Ti2Nb3CrN6 in P3m1, -1% uniaxial deformation along [11-20] / PET-OMat-S (machine-learned potential) / E_strained − E_unstrained: 0.788 meV atom⁻¹ / σ_uniaxial (tensile > 0): -2.513 GPa
NiSi in Pmmn, +2.4% equibiaxial strain in (100) / LDA / minimum optical phonon frequency ω_min at the Γ point (imaginary modes negative): 168.6 cm⁻¹
MnCoPd3Fe3 in Pmm2 / PBEsol / magnetic moment per atom: 1.89 μB per atom
HfSiCSn in P3m1 / PET-OMat-S (machine-learned potential) / enthalpy of formation: 0.36 eV/atom
Hg4SSe3 in Cm / LDA / enthalpy of formation: -0.21 eV/atom
TiSiTaC3 in Imm2 / PBE / unit cell dimension a: 3.264 Å / b-axis lattice constant: 3.271 Å / unit-cell parameter c: 14.26 Å / mass density: 6.393 g cm⁻³ / average nearest-neighbor distance: 1.987 Å
VCuBr2F in P2/m, pressurized to 5 GPa / PBEsol+U / magnetic moment per atom: 0.60 μB per atom
ordered Sn0.5Si0.5O2 in P2 / PBE / bulk modulus K: 25 GPa